{"formula": "ordered Sn₀.₁₂₅Ge₀.₈₇₅", "sg": "P-43m", "case": "P in dilute solid solution", "xc": "r²SCAN", "remark": "it replaces Sn", "dissolution energy at saturation [eV]": 0.37, "solute misfit volume [Å³ per solute atom]": -9.5}
{"formula": "Zr2N", "sg": "P42/mnm", "xc": "r²SCAN", "ΔEf [eV per atom]": -1.38}